First-principles data

We ran DFT-r2SCAN on an O atom (bonded to 2 In and 1 Zn; 2.14 Å from the defect) at interstitial H (charge +1; as a hydroxyl; nearest metals Ga at 2.5 Å, Zn at 2.6 Å, In at 2.7 Å, In at 2.9 Å and In at 3.1 Å) in amorphous multicomponent oxide with In, Ga and Zn cations in a mole ratio of 3:1:1 (remark: not checked against measurements; a learned potential made the glass; without the cell's charged background, about 0.2 eV higher per unit of positive charge; with the core hole its sign may differ) and found that its O 1s binding energy shift in the initial-state approximation, relative to the O mean in the pristine film is -0.02 eV and its initial-state contribution to the O 1s binding energy shift, referenced to the same atom with no defect present is 0.29 eV.

When an O atom (bonded to 2 In and 1 Ga; 3.64 Å from the defect) at an O vacancy holding one H (charge +1; as H on metal; the missing O was bonded to 4 In; nearest metals In at 1.9 Å, In at 2.3 Å, In at 2.3 Å, In at 2.4 Å and In at 3.8 Å) in amorphous multicomponent oxide with In, Ga and Zn cations in a mole ratio of 5:1:6 is calculated with DFT-r2SCAN (remark: not checked against measurements; a learned potential made the glass; without the cell's charged background, about 0.2 eV higher per unit of positive charge; with the core hole its sign may differ), the O 1s binding energy shift in the initial-state approximation, relative to the O mean in the pristine film is -0.05 eV and the initial-state contribution to the O 1s binding energy shift, referenced to the same atom with no defect present is -0.25 eV.

We ran DFT-r2SCAN on an O atom (bonded to 1 In, 1 Ga and 3 Zn; 3.19 Å from the defect) at an O vacancy holding one H (charge +1; as H on metal; the missing O was bonded to 1 Ga and 3 Zn; nearest metals Zn at 1.8 Å, Zn at 1.9 Å, Zn at 2.6 Å, Ga at 3.0 Å and In at 3.4 Å) in amorphous InGaZnO4 (remark: not checked against measurements; a learned potential made the glass; without the cell's charged background, about 0.2 eV higher per unit of positive charge; with the core hole its sign may differ) and found that its O 1s binding energy shift in the initial-state approximation, relative to the O mean in the pristine film is 0.47 eV and its initial-state contribution to the O 1s binding energy shift, referenced to the same atom with no defect present is 0.24 eV.

We ran DFT-r2SCAN on an O atom (bonded to 1 In, 1 Ga and 1 Zn; 2.58 Å from the defect) at an O vacancy holding two H (charge 0; as two H on metals; the missing O was bonded to 1 Ga and 3 Zn; nearest metals Ga at 1.8 Å, Zn at 2.0 Å, Zn at 2.2 Å, Zn at 2.2 Å and Ga at 3.0 Å) in amorphous multicomponent oxide with In, Ga and Zn cations in a mole ratio of 1:3:2 (remark: not checked against measurements; a learned potential made the glass; with the core hole its sign may differ) and found that its O 1s binding energy shift in the initial-state approximation, relative to the O mean in the pristine film is -0.06 eV and its initial-state contribution to the O 1s binding energy shift, referenced to the same atom with no defect present is 0.58 eV.

We ran DFT-r2SCAN on an O atom (bonded to 3 Ga; 2.82 Å from the defect) at an O vacancy holding one H (charge -1; as H on metal; the missing O was bonded to 4 Ga; nearest metals Ga at 1.2 Å, Ga at 1.5 Å, Ga at 3.2 Å, Ga at 3.4 Å and Ga at 3.4 Å) in Ga2O3 in the amorphous phase (remark: not checked against measurements; a learned potential made the glass; metals trap two of the electrons, and in HSE06 such forms are almost never as stable as charge +1; without the cell's charged background, about 0.2 eV higher per unit of positive charge; with the core hole its sign may differ) and found that its O 1s binding energy shift in the initial-state approximation, relative to the O mean in the pristine film is 0.42 eV and its initial-state contribution to the O 1s binding energy shift, referenced to the same atom with no defect present is 0.11 eV.

When an O atom (bonded to 3 In and 1 Zn; 2.52 Å from the defect) at an O vacancy (charge 0; the missing O was bonded to 4 In; nearest metals In at 2.0 Å, In at 2.1 Å, In at 2.3 Å, In at 2.4 Å and In at 3.5 Å) in amorphous In-Zn oxide (In:Zn = 5:1) is calculated with DFT-r2SCAN (remark: not checked against measurements; a learned potential made the glass; it may ionize in a larger cell; with the core hole its sign may differ), the O 1s binding energy shift in the initial-state approximation, relative to the O mean in the pristine film is 0.04 eV and the initial-state contribution to the O 1s binding energy shift, referenced to the same atom with no defect present is 0.25 eV.

When an O atom (bonded to 2 In and 1 Ga; 2.41 Å from the defect) at interstitial H (charge +1; as a hydroxyl; nearest metals In at 2.6 Å, In at 2.7 Å, In at 2.7 Å, Ga at 2.9 Å and In at 3.0 Å) in amorphous multicomponent oxide with In, Ga and Zn cations in a mole ratio of 10:1:1 is calculated with DFT-r2SCAN (remark: not checked against measurements; a learned potential made the glass; without the cell's charged background, about 0.2 eV higher per unit of positive charge; with the core hole its sign may differ), the O 1s binding energy shift in the initial-state approximation, relative to the O mean in the pristine film is -0.33 eV and the initial-state contribution to the O 1s binding energy shift, referenced to the same atom with no defect present is 0.17 eV.

We ran DFT-r2SCAN on an O atom (bonded to 1 In, 1 Ga and 1 Zn; 3.47 Å from the defect) at interstitial H (charge +1; as a hydroxyl; nearest metals Zn at 2.5 Å, In at 2.6 Å, In at 2.9 Å, In at 3.1 Å and Ga at 3.2 Å) in amorphous multicomponent oxide with In, Ga and Zn cations in a mole ratio of 4:2:3 (remark: not checked against measurements; a learned potential made the glass; without the cell's charged background, about 0.2 eV higher per unit of positive charge; with the core hole its sign may differ) and found that its O 1s binding energy shift in the initial-state approximation, relative to the O mean in the pristine film is 0.39 eV and its initial-state contribution to the O 1s binding energy shift, referenced to the same atom with no defect present is 0.22 eV.

When an O atom (bonded to 1 In, 1 Ga and 1 Zn; 3.76 Å from the defect) at interstitial H (charge -1; as a hydroxyl; nearest metals Ga at 2.4 Å, Zn at 2.5 Å, In at 2.6 Å, Zn at 2.7 Å and Ga at 3.1 Å) in amorphous multicomponent oxide with In, Ga and Zn cations in a mole ratio of 2:1:1 is calculated with DFT-r2SCAN (remark: not checked against measurements; a learned potential made the glass; metals trap two of the electrons, and in HSE06 such forms are almost never as stable as charge +1; includes a lasting rearrangement of the glass; without the cell's charged background, about 0.2 eV higher per unit of positive charge; with the core hole its sign may differ), the O 1s binding energy shift in the initial-state approximation, relative to the O mean in the pristine film is 0.05 eV and the initial-state contribution to the O 1s binding energy shift, referenced to the same atom with no defect present is 0.03 eV.

We ran DFT-r2SCAN on an O atom (bonded to 3 Ga; 3.99 Å from the defect) at an O vacancy (charge +2; the missing O was bonded to 3 Ga; nearest metals Ga at 2.1 Å, Ga at 2.6 Å, Ga at 2.7 Å, Ga at 3.1 Å and Ga at 3.4 Å) in indium gallium oxide (amorphous, 1 In per 5 Ga) (remark: not checked against measurements; a learned potential made the glass; includes a lasting rearrangement of the glass; without the cell's charged background, about 0.2 eV higher per unit of positive charge; with the core hole its sign may differ) and found that its O 1s binding energy shift in the initial-state approximation, relative to the O mean in the pristine film is -0.41 eV and its initial-state contribution to the O 1s binding energy shift, referenced to the same atom with no defect present is -0.05 eV.

When an O atom (bonded to 1 In and 3 Ga; to 1 In and 2 Ga without the defect; 3.01 Å from the defect) at an O vacancy holding one H (charge +1; as H on metal; the missing O was bonded to 3 Ga; nearest metals Ga at 1.8 Å, Ga at 2.3 Å, Ga at 2.8 Å, Ga at 3.0 Å and Ga at 3.1 Å) in amorphous multicomponent oxide with In, Ga and Zn cations in a mole ratio of 1:4:1 is calculated with DFT-r2SCAN (remark: not checked against measurements; a learned potential made the glass; without the cell's charged background, about 0.2 eV higher per unit of positive charge; with the core hole its sign may differ), the O 1s binding energy shift in the initial-state approximation, relative to the O mean in the pristine film is -0.20 eV and the initial-state contribution to the O 1s binding energy shift, referenced to the same atom with no defect present is 0.16 eV.

When an O atom (bonded to 1 In and 3 Zn; 2.84 Å from the defect) at an O vacancy holding one H (charge +1; as H on metal; the missing O was bonded to 1 In and 3 Zn; nearest metals Zn at 1.9 Å, Zn at 2.0 Å, Zn at 2.1 Å, Zn at 2.7 Å and In at 3.0 Å) in amorphous In-Zn oxide (In:Zn = 1:1) is calculated with DFT-r2SCAN (remark: not checked against measurements; a learned potential made the glass; includes a lasting rearrangement of the glass; without the cell's charged background, about 0.2 eV higher per unit of positive charge; with the core hole its sign may differ), the O 1s binding energy shift in the initial-state approximation, relative to the O mean in the pristine film is 0.33 eV and the initial-state contribution to the O 1s binding energy shift, referenced to the same atom with no defect present is 0.11 eV.